| Formula | Case | Method | d_min(H_molecule–C_surface) [Å] | Bader charge of the adsorbate [e] |
|---|---|---|---|---|
| W (110), bare | H2 adsorbed on a full inhibitor layer of 1,3-dimethylimidazol-2-ylidene (bound by IMe → C5H7N2* + ½ H2; 3.4 per nm²), 1.48 nm² cell | r²SCAN+rVV10 | 3.03 | -0.01 |